{"compound": "gas-phase DI channel e⁻ + IrF(CO)₃ → 2e⁻ + Ir(CO)₃⁺ + F", "method": "CCSD(T)//ωB97X-D3(BJ)", "remark": "not checked against measurements", "thermochemical onset at 0 K [eV]": 12.33}
{"compound": "initially clean Al(100) with 3.1 O atoms added per nm²", "system": "recoil ejection of O from the surface, kick along the outward normal to the O atom, which has 3 O-Al bonds to the surface and is outermost, 1.27 nm² cell at 0 K", "method": "r²SCAN molecular dynamics", "remark": "this method missed its lab check on differences between elements' cohesive energies; from the kinematics of one elastic head-on hit from behind, so not a sputtering threshold", "kinematic minimum of the He ion energy for producing the threshold recoil [eV]": 15.4, "kinematic minimum of the Ne ion energy for producing the threshold recoil [eV]": 9.99, "kinematic minimum of the Ar ion energy for producing the threshold recoil [eV]": 12.1, "kinematic minimum of the Kr ion energy for producing the threshold recoil [eV]": 18.3, "kinematic minimum of the Xe ion energy for producing the threshold recoil [eV]": 25.5, "lowest primary electron energy able to impart the threshold recoil [keV]": 67.4}
{"compound": "α-cristobalite SiO2(101) with 4.9 single silanols per nm²", "system": "C atom (in C8H19HfN2O2; bonded to 2 O and C) of the adsorbed product of the step O-Hf(NEtMe)3* + AcOH → O-Hf(NEtMe)2(OAc)* + HNEtMe (earlier: Hf(NEtMe)4 binds at O-H and loses NEtMe as HNEtMe), coverage 0.61 per nm²", "method": "PBEsol ΔSCF on r²SCAN+rVV10 geometries", "remark": "its lab check passed, but had no case like this; the product may have lower forms; less sure, as electrons probably drifted into a level that the hole pulls down", "E_B(C 1s) (adsorbate-free surface E_vac = 0, calibrated to one experimental line) [eV]": 293.78}
{"compound": "the gas-phase ligand exchange VCl4 + BH3 → VHCl3 + BH2Cl", "method": "collision-limit rate theory on ωB97M-V//ωB97X-D3(BJ)", "remark": "not checked against measurements; no saddle was found, and the real rate may be far lower; a second search found a slower path, over a saddle", "log₁₀ of the upper-bound fraction of reactive collisions at 100 °C (infinite-pressure limit)": -1.1, "log₁₀ of the upper-bound fraction of reactive collisions at 200 °C (infinite-pressure limit)": -0.5, "log₁₀ of the upper-bound fraction of reactive collisions at 300 °C (infinite-pressure limit)": -0.3, "log₁₀ of the upper-bound fraction of reactive collisions at 400 °C (infinite-pressure limit)": -0.2}
{"compound": "Cl-covered Ta(110) at a coverage of 3.3 Cl atoms/nm², starting from the clean surface", "system": "removal of one surface atom as Ta(g), 0.92 nm² cell", "method": "rev-vdW-DF2//r²SCAN+rVV10", "remark": "not checked against measurements; an upper bound", "removal energy of the most easily removed site found, with surface species providing any ligands [eV]": 9.83}
{"compound": "wurtzite GaN", "space_group": "P63mc", "system": "B on Ga's site next to interstitial N, charge +3, Cs symmetry, local vibrational mode: the highest of 13, shared by the defect's N and B", "method": "HSE06 at r²SCAN's lattice", "harmonic wavenumber [cm⁻¹]": 1371}
{"compound": "six-coordinate site of α-AlF₃(011̄2)", "system": "reaction Al* + F* + HCOOH(g) → Al(HCOO)* + HF(g) at a top Al atom (originally bonded to 6 F), 1.92 nm² cell", "method": "RPBE//r²SCAN+rVV10", "remark": "not checked against measurements", "reaction energy of ligand uptake [eV]": -0.48}
{"compound": "reaction Ti(CH3)2Cp2(g) + 16 H2(g) → Ti(s) + 12 CH4(g)", "method": "ωB97M(2) with measured sublimation enthalpies", "remark": "the same calculation in ωB97M-V missed its lab check", "ΔH_rxn(298 K) [eV]": -10.41}
{"compound": "wurtzite AlN", "space_group": "P63mc", "system": "As on Al's site, net spin 0 μB at charge 0 and 1 μB at charge -1", "method": "HSE06", "remark": "one charge is never the lowest (negative U); such values missed their lab check", "0 K emission peak width (FWHM) for capture of a VBM hole by the -1 charge state [eV]": 0.54}
{"compound": "Ge vacancy with added 4 H near the interface of pseudomorphic Si0.5Ge0.5 on Si(001)", "system": "3.5 Å into the Si0.5Ge0.5 from interface 1", "method": "HSE06", "remark": "one site in one model; not checked against measurements", "binding energy (positive if bound) relative to 4 separate atoms of interstitial H 8.1 Å into the Si0.5Ge0.5 (Fermi level at mid-gap of Si0.5Ge0.5) [eV]": 7.71, "binding energy (positive if bound) relative to 4 separate atoms of interstitial H 8.1 Å into the Si0.5Ge0.5 (Fermi level at the CBM of Si0.5Ge0.5) [eV]": 5.55}
{"compound": "amorphous oxide of In and Ga in the atomic ratio 2:1", "system": "O atom (bonded to 3 In and 1 Ga; 2.89 Å from the defect) at an O vacancy with one H 4.4 Å away (charge +1; as H on metal; the missing O was bonded to 1 In and 2 Ga; the metals nearest to the vacant site are Ga at 2.1 Å, Ga at 2.5 Å, In at 2.7 Å, In at 3.1 Å and Ga at 3.2 Å)", "method": "r2SCAN", "remark": "such values missed their lab check; a learned potential made the glass", "C_Q(¹⁷O) [MHz]": 3.39, "EFG asymmetry parameter η": 0.82}
{"compound": "fluorinated (111) facet of bixbyite In₂O₃ carrying 3.4 F per square nanometre", "system": "reaction In* + 3 F* + N2H4(g) → In vacancy + InF3(N2H4)(g) at a top In atom (originally bonded to 3 O and 3 F), 1.78 nm² cell", "method": "ωB97M-V//r²SCAN+rVV10", "remark": "not checked against measurements", "energy of the overall reaction per atom removed [eV]": 5.11}
{"compound": "diamond cubic silicon", "system": "Zn–Pt defect pair (ZnSi–PtSi), charge -1, spin 1/2, about Cs symmetry, nucleus: Si with 4 Si at 2.35 to 2.36 Å, 5.9 Å from the atom with the most spin, mean of 2 alike", "method": "DD-PBE0 on HSE06 geometries", "remark": "sensitive to the k-mesh; the isotropic part lacks core polarization", "²⁹Si isotropic hyperfine coupling constant [MHz]": -24.4, "axial component b of the ²⁹Si hyperfine tensor (A∥ = a + 2b) [MHz]": -3.47}
{"compound": "SiH₃Cl on Ni/Si-terminated NiSi(111) with 1.9 dmap nm⁻² preadsorbed", "system": "1.54 nm² cell, dmap: 1-dimethylamino-2-propoxide", "method": "rev-vdW-DF2", "remark": "the layer has a lower arrangement that the search missed", "shortest bond from adsorbate Si to surface Si [Å]": 2.41, "shortest Si-Ni distance (adsorbate Si, surface Ni) [Å]": 2.71, "shortest H-Ni distance (adsorbate H, surface Ni) [Å]": 1.65, "maximum Si-H bond length within the adsorbate [Å]": 1.59, "Si-Cl bond length of the adsorbed species [Å]": 2.45}
{"compound": "decomposition of adsorbed SiI₃N(CH₃)₂ to adsorbed SiI₂N(CH₃)₂ and adsorbed I on silicon-terminated HfSi(210) (indexed with b < c < a)", "method": "harmonic transition-state theory on rev-vdW-DF2", "remark": "this method missed its lab check on barriers; it probably has a faster way to split; further bonds break past the saddle", "log10 of the reverse rate constant in s⁻¹ at 300 °C, per site at unit coverages": 1.7, "log10 of the reactive sticking probability at 300 °C": 0.0}
{"compound": "clean InAs(110) surface", "system": "reaction Zn(C2H5)2(g) → ZnC2H5* + C2H5* (dissociative adsorption; ZnC2H5 goes to the As atom and C2H5 to the In atom) at two bonded surface atoms (bare In and bare As), 1.57 nm² cell", "method": "transition-state theory on rev-vdW-DF2//r²SCAN+rVV10", "remark": "r2SCAN+rVV10 missed its lab check on barriers", "log10 k_ads→TS (k in s⁻¹) at 400 °C": 9.1, "log10 k_ads→TS (k in s⁻¹) at 550 °C": 9.7, "log10 k_ads→TS (k in s⁻¹) at 700 °C": 10.1}